First-principles data

SrCaCo8Sn4 [I422] by DFT (r2SCAN) -> calculated energy band gap 0.00 eV
Sc4GeSe3 [Cmmm] by DFT (LDA) (remark: doubtful: it includes the strain energy of another functional's geometry) -> E_form -1.59 eV per atom
Pt3AgIn2 [P4/mmm] by WC -> near-Fermi-level density of states (DOS, window half-width ≈ 0.2 eV) 0.395 states/eV per atom
CS2 [P4_2/mnm] by rev-vdW-DF2 -> volume 26.3 Å³ per atom
Ba2CdSe2F2 [P-4m2] by WC -> E_form -2.41 eV per atom
V3Zn [Pm-3m], no spin by DFT-PBEsol -> near-Fermi-level density of states (DOS, window half-width ≈ 0.4 eV) 1.270 states/eV per atom, energy relative to the ferromagnetically initialized configuration 0.57 meV per V atom
CaPd4O8 [R-3m], -3% biaxial strain in the (0001) plane by DFT-PBEsol -> energy relative to the unstrained structure 17.79 meV per atom, mean in-plane stress σ∥ (positive = tensile) -6.896 GPa
ordered Sn0.375Ge0.625S [Cm], Cm site ordering, fraction of unlike pairs = 38% by SOGGA (remark: doubtful: it includes the strain energy of another functional's geometry) -> E_form -0.34 eV per atom
MnPd5 [Amm2], -0.75% strain applied along the [100] axis by DFT-PBEsol -> volume 14.4 Å³ per atom
MnW5 [Cmmm], spins ferromagnetic by optB86b-vdW -> net magnetic moment μ 0.20 μB/atom
In4P2AsSb [P3m1] by DFT-PBEsol (remark: without LO-TO splitting) -> highest phonon wavenumber at q = 0 (without LO–TO splitting) 309 cm-1
ScCoAlGa [Cmc2_1] by DFT (r2SCAN) -> near-Fermi-level density of states (DOS, window half-width ≈ 0.2 eV) 0.660 states/eV per atom
BaCu4P2 [R-3m] by BEEF-vdW (remark: doubtful: it includes the strain energy of another functional's geometry) -> E_form -0.37 eV per atom
Ga7P4As3 [R3m] by DFT (r2SCAN) -> volume 21.3 Å³ per atom
MnAu3 [Pm-3m] by SCAN+rVV10 (remark: not the ground state) -> volume 16.5 Å³ per atom
C6H6 [Pbca], +0.75% biaxial strain in the (010) plane by rVV10 -> conduction-band effective mass 1.68 m_0